A surface Mo atom (bonded to 10 Mo, and to Cl of the adsorbate; level with the adsorbate-free surface's top heavy atom; one of 6 alike) beside intact adsorbed MoCl5 on pristine molybdenum (110) substrate (at a coverage of 0.89/nm²) was studied in RPBE ΔSCF on r2SCAN+rVV10 geometries (remark: its lab check passed, but had no case like this; may be in another magnetic state; at best metastable, as a reacted form is lower), where its core-level Mo 3d5/2 binding energy (from the Fermi level, calibrated to one measured line) equals 227.70 eV and its core-level Mo 3d5/2 binding-energy shift (relative to the substrate's own line) equals -0.19 eV.